First-principles data

Crystal  Space group  Theory  Result
La₈SiBi₃Te₄  #166  r2SCAN+rVV10  average partial charge on lanthanum by Bader partitioning 1.54 e; average partial charge on silicon by Bader partitioning -1.98 e; average partial charge on bismuth by Bader partitioning -1.61 e; average partial charge on tellurium by Bader partitioning -1.39 e
YNi₉In₂  #127  r2SCAN  average partial charge on yttrium by Bader partitioning 1.74 e; average partial charge on nickel by Bader partitioning -0.28 e; average partial charge on indium by Bader partitioning 0.39 e
CaLaPtCu  #216  r2SCAN  average partial charge on calcium by Bader partitioning 1.33 e; average partial charge on lanthanum by Bader partitioning 1.39 e; average partial charge on platinum by Bader partitioning -1.82 e; average partial charge on copper by Bader partitioning -0.90 e
Sr2P6O17  P21  r2SCAN  average partial charge on strontium by Bader partitioning 1.74 e; average partial charge on phosphorus by Bader partitioning 3.87 e; average partial charge on oxygen by Bader partitioning -1.57 e
Mg₂Pd₈Bi  #12  r2SCAN  average partial charge on magnesium by Bader partitioning 1.60 e; average partial charge on palladium by Bader partitioning -0.48 e; average partial charge on bismuth by Bader partitioning 0.64 e
C₁₈H₁₃Cl₂N₃OS  #2  r2SCAN+rVV10  average partial charge on carbon by Bader partitioning 0.19 e; average partial charge on hydrogen by Bader partitioning 0.06 e; average partial charge on oxygen by Bader partitioning -1.16 e; average partial charge on nitrogen by Bader partitioning -0.95 e; average partial charge on sulfur by Bader partitioning 0.32 e; average partial charge on chlorine by Bader partitioning -0.24 e
TlHgBr₃  #11  r2SCAN+rVV10  average partial charge on thallium by Bader partitioning 0.71 e; average partial charge on mercury by Bader partitioning 0.72 e; average partial charge on bromine by Bader partitioning -0.48 e
Ra₃U₄O₁₂  #12  r2SCAN+U  average partial charge on radium by Bader partitioning 1.63 e; average partial charge on uranium by Bader partitioning 2.69 e; average partial charge on oxygen by Bader partitioning -1.30 e